compound	method	interfacial energy [J m-2]
ScNiGa2 on β-Ga2O3(001)	r2SCAN meta-GGA	-0.23
AuSn on a Si(110) substrate	r2SCAN meta-GGA	0.69
Ni4B3 on ZnSe(001)	r2SCAN meta-GGA	1.49
Hf on a GaSb(100) substrate	r2SCAN meta-GGA	-0.01
PdSn on a BP(001) substrate	r2SCAN meta-GGA	1.17
ZrCu5 on a ZnTe(001) substrate	r2SCAN meta-GGA	0.62
ZrRu on a 4H-SiC(000-1) substrate	r2SCAN meta-GGA	2.17
Ti2Ga on an AlGaN2(10-10) substrate	r2SCAN meta-GGA	-0.08
Y5Sn3 on an α-Ga2O3(0001) substrate	r2SCAN meta-GGA	-4.41
Ni2Si on a Si(100) substrate, with P segregated at the interface	r2SCAN meta-GGA	1.13
YSi on an AlP(110) substrate	r2SCAN meta-GGA	-0.34
NiAl on a 6H-SiC(0001) substrate	r2SCAN meta-GGA	2.11
AuGa2 on 3C-SiC(001)	r2SCAN meta-GGA	1.43
NiSi2 on a Si(100) substrate, with Sb segregated at the interface	r2SCAN meta-GGA	0.77
Sb on a Ge(110) substrate	r2SCAN meta-GGA	0.44
Gd5Si3 on Si(001)	r2SCAN meta-GGA	0.41